Q: What does RPBE//r2SCAN+rVV10 give for the removal of one surface atom as SiF4(g) on initially bare 4H-SiC(11-20) after adsorption of 22.4 F per nm² (1.07 nm² surface cell) (remark: not checked against measurements; a rebuilt layer, which a real surface needn't reach; an upper bound)?
A: The ΔE_rem (minimum over sites found, any ligands supplied by the surface) is 1.18 eV.